- a free-standing (-111) film of 5 cation layers cut from monoclinic (P21/c) HfO2, with 3 HCl taken up on each face per 44 Å² cell: r2SCAN on r2SCAN+rVV10 geometries (remark: not checked against measurements; sensitive to the arrangement of H) absolute difference in E_vac between the top and bottom surfaces 0.00 eV
- gaseous IrF4, name: iridium tetrafluoride: CCSD(T)//ωB97X-D3(BJ) (remark: not checked against measurements) ionization energy without geometry relaxation 12.54 eV, EA_vert 3.96 eV, adiabatic electron affinity 4.31 eV, anion vertical electron detachment energy (VEDE) 4.60 eV
- clean Cu(111), ordered monolayer of the carboxylic acid C7H6O2 (R-COOH → RCOO* + ½ H2, R = phenyl), grafting density 4.55 molecules/nm², 2 per simulation cell: BEEF-vdW on rev-vdW-DF2 geometries (remark: not checked against measurements) energy change per molecule on reaction of the gas with the uncoated surface (negative if energy is released) -0.72 eV, work function Φ of the uncoated substrate 4.99 eV
- Ta atom dissolved interstitially in amorphous Ti37Al27C36, relaxed from the largest voids, site-averaged: PBEsol on r2SCAN geometries (remark: the same calculation in r2SCAN missed its lab check; a learned potential made the glass; single hops understate the barrier to diffusion) Em of the easiest single hop 1.65 eV, E_sol at the saddle point of the easiest hop, referenced to bulk Ta 1.51 eV
- Ca vacancy on the Ca-terminated C15-Al2Ca(100) surface, most stable termination, unreconstructed: RPBE + transition-state theory with r2SCAN vibrations (remark: the same calculation in r2SCAN missed its lab check on pure metals' adatoms; this ideal face wouldn't be stable in equilibrium) base-10 logarithm of the defect's surface diffusion coefficient in cm²/s along the slower of two perpendicular axes at 300 °C -12.9
- pseudomorphic Re on Cu(100), 3 monolayers: r2SCAN+rVV10 surface work function 5.18 eV, shortest interfacial bond length to substrate Cu 2.70 Å, Bader charge q per atom, first atomic layer -0.01 e, absolute Hirshfeld spin moment per atom of the top layer 0.00 μB, surface-layer d-band centre with respect to the Fermi level -1.29 eV
- gas-phase dissociation InCl2(OMe)⁺ → InCl2 + OCH3⁺ (rearranged): ωB97M-V//ωB97X-D3(BJ) (remark: not checked against measurements) energy change on dissociation at 0 K 0.51 eV
- the reaction Rh(acac)(cod)(g) + 11/4 chd(g) → Rh(s) + 55/12 C6H6(g) + 2 CO(g) + 27/4 H2(g), acac: acetylacetonate, chd: 1,3-cyclohexadiene, cod: 1,5-cyclooctadiene: rev-vdW-DF2 (remark: this method missed its lab check, putting depositions too far uphill) electronic contribution to the reaction energy 3.10 eV, free energy of reaction, ΔGr, at 200 °C and a partial pressure of 1 bar for each gas -4.53 eV, free energy of reaction, ΔGr, at 300 °C and a partial pressure of 1 bar for each gas -5.79 eV, free energy of reaction, ΔGr, at 400 °C and a partial pressure of 1 bar for each gas -7.07 eV
- amorphous SiO2 with 4.1 OH groups/nm², C atom (in a molecule with no bond to the surface; bonded to 3 H and C; C-C 1.52 Å) of intact adsorbed (2,4-dimethylpentadienyl)(ethylcyclopentadienyl)ruthenium, surface coverage 0.69 nm⁻²: r2SCAN ΔSCF on r2SCAN+rVV10 geometries (remark: its lab check passed, but had no case like this; one small patch, and a learned potential made the glass; the surface is metastable, as it has a lower form) C 1s BE (vs. E_vac of the adsorbate-free surface, one-point calibration to experiment) 289.83 eV
- Ruddlesden-Popper phase Sr2TiO4, stress-free, space group I4/mmm, the ideal Ruddlesden-Popper cell's axes a ≤ b, single domain at 0 K and fixed strain: LDA (remark: the same calculation in r2SCAN+rVV10 missed its lab check) relative permittivity εr in the b direction from the D–E chord between ±1 MV/cm 65.8, induced polarisation along the b axis at 1 MV/cm 5.74 μC/cm², dielectric energy density at an applied field of 1 MV/cm in the b direction 2.82 J/cm³
- free-standing 2H-MoSe2 monolayer with O replacing one Se atom and a neighbouring Se atom missing from the same plane: r2SCAN+rVV10 charge state with the lowest formation energy at midgap EF 0.00 e
- reduced-density amorphous InGaZnO4 (ρ = 5.53 g cm⁻³), Zn atom (bonded to 4 O; 2.66 Å from the defect) at interstitial H (charge +1; as a hydroxyl; nearest metals In at 2.5 Å, Zn at 2.6 Å, In at 2.6 Å, Zn at 2.7 Å and Ga at 2.9 Å): r2SCAN (remark: not checked against measurements; a learned potential made the glass; includes a lasting rearrangement of the glass; without the cell's charged background, about 0.2 eV higher per unit of positive charge; with the core hole its sign may differ) Zn 1s binding energy shift in the initial-state approximation, relative to the Zn mean in the pristine film 0.05 eV, initial-state chemical shift of the Zn 1s XPS binding energy from the same atom's defect-free value -0.21 eV
- one Li atom on free-standing monolayer 1T-HfS2 with two S vacancies, one in each face and as close as they can be: rev-vdW-DF2 on r2SCAN+rVV10 geometries (remark: not checked against measurements) Eb for penetration through the sheet, from the landing site 1.86 eV
- clean Ir(111), O atom (bonded to 3 Ir of the surface) of reacted N2O (split into N2 (on Ir) and O (on Ir)), surface coverage 0.98 nm⁻²: r2SCAN ΔSCF on r2SCAN+rVV10 geometries (remark: not checked against measurements; other products may be lower) O 1s binding energy shift relative to O bonded to N in gas-phase N2O (work function of the adsorbate-free surface added) -6.11 eV, O 1s XPS shift due to initial-state effects, relative to N-bound O in N2O vapor, after adding the work function of the surface without adsorbate -0.34 eV, electronic relaxation part of the work-function-corrected oxygen 1s XPS shift vs. O attached to N in N2O vapour (Φ of the adsorbate-free surface added) -5.77 eV
- Pt2Al3 (P-3m1), off-center N on Pt's site: r2SCAN (remark: not checked against measurements) ΔEf relative to the most stable N site (Pt-rich limit set by E_f = 0 for a native defect) 0.49 eV, ΔEf relative to the most stable N site (Al-rich limit set by E_f = 0 for a native defect) 0.00 eV, formation energy relative to the most stable N site, at the midpoint of the chemical potential range 0.00 eV
- wurtzite GaN (#186), vacancy-mediated Zr diffusion on the Ga sublattice, path: the lowest for long-range travel, charge -2: PBEsol (remark: a rival form or path lies close; not checked against measurements) ΔP_min, lowest principal value of the transition-state elastic dipole tensor less the orientational average of the ground-state one (P > 0 for expansion) -3.3 eV, intermediate principal component of the activation elastic dipole, saddle point minus orientation-averaged ground state (positive if it expands the crystal) 0.8 eV, max. principal value of the migration dipole tensor, transition state minus orientational average of the ground state (> 0 for expansion) 15.1 eV
- free-standing 2H-WSe2 monolayer with P replacing one Se atom and a neighbouring Se atom missing from the same plane: rev-vdW-DF2 (remark: not checked against measurements) E_bind (neutral defects, positive means attraction) 0.13 eV
- wurtzite-type CoO(0001) surface with a bridging OH coverage of 5.7 nm⁻² (model of the native oxide of Co), reaction [C6H6N]* + Ru(EtCp)2 → EtCp* + [C6H6N]Ru(EtCp) (Ru(EtCp)2 = bis(ethylcyclopentadienyl)ruthenium) at a full inhibitor layer of aniline (bound by aniline + OH* → C6H6N* + H2O; 3.6 per nm²), less one molecule per cell,, 1.40 nm² of surface per supercell: rev-vdW-DF2//r2SCAN+rVV10 (remark: not checked against measurements; this method nearly closes the oxide's gap) energy of the separated products relative to the separated reactants 2.88 eV
- amorphous In-Ga-O with In:Ga = 3:1, O atom (of a hydroxyl; neighbours In at 2.12 Å (which has 5 O), In at 2.28 Å (6 O), In at 2.30 Å (6 O); H at 0.987 Å; 0.99 Å from the defect) at interstitial H (charge +1; as a hydroxyl; nearest metals In at 2.4 Å, Ga at 2.7 Å, In at 2.7 Å, In at 2.8 Å and In at 2.9 Å): r2SCAN (remark: such values missed their lab check; a learned potential made the glass) C_Q (e²qQ/h) of ¹⁷O -4.39 MHz, quadrupolar asymmetry 0.28
- one HCl molecule on freestanding N-doped porous graphene (pore of one missing six-atom ring, 6 substitutional N atoms at the rim), activated complex for permeation: r2SCAN+rVV10 average in-plane displacement of the opening's nearest atoms away from the guest 0.03 Å, max. atomic displacement (sheet) 0.03 Å, deformation energy E_def of the sheet 0.05 eV, total spin magnetic moment 0.00 μB
- S substituting for Ti at the coincidence interface of C54 TiSi2(001) with Si-terminated 3C-SiC(111), substituting for Ti 3.3 Å from the interface plane, one solute atom per 0.59 nm², matched at 3:7 surface cells, rotated by 10.7°, SiC strained by 1.6% and 1%, with a the shortest axis and c the longest: r2SCAN (remark: not checked against measurements; an idealized interface, with no sites tried inside the SiC; the solute relaxes over 1 Å off that site) ΔE_seg from a substitutional site in bulk TiSi2 (negative = attractive) -1.29 eV
- the gas-phase dissociative electron attachment e⁻ + Ru(CO)2(NH3) → Ru(CO)2⁻ + NH3: PBE0-D3(BJ)//ωB97X-D3(BJ) (remark: not checked against measurements) thermodynamic threshold energy at 0 K 0.05 eV
- β-Si3N4 (P63/m), N on Si's site, net spin 0 μB at charge +1 and 1 μB at charge 0: HSE06 (remark: the carrier changes its orbital on the way; such barriers missed their lab check, and real ones can be far lower) hole capture barrier Eb (classical, CCD, initial charge state q = 0) 0.01 eV
- gaseous SiF(OMe), name: fluoro(methoxo)silicon: B2GP-PLYP-D3(BJ)//ωB97X-D3(BJ) (remark: not checked against measurements; the ion is at best metastable) adiabatic electron affinity -0.07 eV, anion vertical electron detachment energy (VEDE) 0.29 eV
- SiBr2/TiSi(210) adsorption system (Si-terminated surface, crystal axes chosen so that b < c < a): optB88-vdW//rev-vdW-DF2 (remark: the same calculation in rev-vdW-DF2 missed its lab check on binding energies) harmonic Gibbs free energy of adsorption at 10 Pa and 200 °C -1.32 eV, harmonic Gibbs free energy of adsorption at 10 Pa and 300 °C -1.06 eV, harmonic Gibbs free energy of adsorption at 10 Pa and 400 °C -0.80 eV
- Ti-O bond scission by aqueous HF2⁻ in Ti(OH)3-OSi(OH)3 (a model cluster for Ti silicate), pathway other than the lowest located, new ligand first coordinates at the metal center, 3 additional waters treated explicitly, 1 molar etchant: r2SCAN-D4/SMD//B3LYP-D4 (remark: this method missed its lab check; the metal has fewer neighbors than in many solids, so may react far more easily than its film; the metal may hold too few waters; ωB97M-V's barriers on metals are below measured ones; forms with a further bridge, which can be much lower, were left out) Gibbs free energy barrier at 25 °C (largest rise from the reactants or any preceding minimum) 55.4 kJ mol⁻¹
- the gas-phase reaction GaH2(NH2) → GaH(NH2) + H: ωB97M(2)//PBE0-D3(BJ) (remark: not checked against measurements) bond-breaking enthalpy at 298 K 344.7 kJ mol⁻¹
- BuPO3H2 adsorbed on TiN(111), with a full layer of O in the places of the next N, coverage 0.68 per nm², reacted: split into C4H10PO3 (on Ti) and H (on O), 1 O-H bond opened: rev-vdW-DF2 (remark: not checked against measurements; an idealized termination; other products may be lower) reactive adsorption energy relative to the gas-phase molecule (negative = exothermic) -1.89 eV
- thermal ALD of Ru on Ru(0001) from RuF5, then B2H6, doses: 10 Pa for 2 s then 100 Pa for 10 s, with 5 s purges: a mean-field microkinetic model on RPBE//rev-vdW-DF2 (worse than guessing on published processes) (remark: this model missed its lab check) T_low of the atomic layer deposition window, scanned from 50 to 400 °C 225 °C, upper temperature limit of the ALD window (scanned from 50 to 400 °C) 400 °C
- the reaction W(CH3)Cl5* + H* → WCl5* + CH4* on W(110): rev-vdW-DF2 (remark: this method missed its lab check; the path may rise further; the barrier may be far too high, as the path may not begin at the reactant's lowest pose; only an estimate, as no saddle converged) activation energy Ea (reference: reactants adsorbed separately) 0.35 eV
- diamond cubic Si (#227), nearest-neighbor In_Si–Fe_i pair, charge 0, spin 3/2, about C2v symmetry, nucleus: Si with 4 Si at 2.35 to 2.36 Å, 4.57 Å from the atom with the most spin, mean of 2 alike: HSE06 N↑ − N↓ in the atom's Voronoi cell 0.004 electrons, PAW-sphere s spin population of the atom 0.001 electrons, integrated p spin density inside the atomic PAW sphere 0.003 electrons
- H-covered AlN(0001)-2×2 with N adatoms, reaction NH2(g) + H* → NH3(g) (abstraction by a radical) at a surface N adatom, 1.00 nm² cell: rev-vdW-DF2//r2SCAN+rVV10 (remark: not checked against measurements) overall reaction energy, from separated reactants to separated products 0.16 eV